When neutral V_O in La₂CrO₆ (lanthanum chromium oxide) (No. 15) (at (0.0, 0.24, 0.41), Wyckoff 8f, μ_O at the O-rich limit) is calculated with r²SCAN, the formation energy is 3.02 eV.
When neutral V_Zn in La₂Zn₆Ge₃ (lanthanum zinc germanide) (No. 189) (Wyckoff position 3g (0.71, 0, 0.5), Zn-rich limit) is calculated with r²SCAN, the formation energy is 0.60 eV.
We ran r2SCAN+U on neutral V_Fe in MgFe₂(PO₄)₂ (No. 1) (1a site (0.65, 0.8, 0.75), Fe-rich conditions) and found that its formation energy is 1.82 eV.
We ran r2SCAN+rVV10 on neutral V_Sn in suredaite (PbSnS₃) (in the tin-rich limit) and found that its formation energy is 3.38 eV.
When a neutral O vacancy in Sr5Mn5O13 (P4/m) (site 1c at 0.5 0.5 0, O-rich) is calculated with r2SCAN+U, the formation energy is 2.23 eV.
We ran r²SCAN on neutral V_C in Ti₈C₅ (titanium carbide) (No. 166) (3b lattice site, (x, y, z) = (0, 0, 0.5), C-rich chemical potential limit) and found that its formation energy is 1.95 eV.
When a neutral F vacancy in SrZnPF (P4/nmm) (F-rich) is calculated with r²SCAN, the formation energy is 6.51 eV.
When neutral V_P in boron subphosphide (No. 166) (in the phosphorus-rich limit) is calculated with r²SCAN, the formation energy is 6.51 eV.